Calculated properties

Compound  Symmetry  Case  Functional  Remark  Result
Nb8Co4SnSb3  Cm  biaxially strained by -3.6% in the (100) plane  MACE-MPA-0 (machine-learned potential)  -  atomic volume 17 Å³/atom
EuPt4Ag  F-43m  -  PBEsol+U  not the ground state; doubtful  density of states N(E) averaged over approximately E_F ± 0.2 eV 0.639 states/eV per atom